First-principles data

Compound	Symmetry	System	Theory	net magnetic moment μ [μB per atom]
gadolinium orthogallate	C2/m, #12	-	DFT (PBEsol)	1.40
(0 1 0)-oriented CoFe surface	P2_1/m, #11	9.9-Å-thick slab	AM05	2.21